Computed values

Task: estimate the r2SCAN on HSE06 geometries result for a pair made of an O interstitial defect and a N interstitial defect in diamond cubic Si [Fd-3m] (charge 0, spin 1/2, about Cs symmetry, nucleus: Si with 1 N at 1.72 Å and 2 Si at 2.29 Å, with the most spin) (remark: this charge is never the stable one; the isotropic part lacks core polarization).
Answer: A_iso(²⁹Si) -215 MHz and anisotropic HF interaction constant b for ²⁹Si (defined by A∥ = a + 2b) -48.6 MHz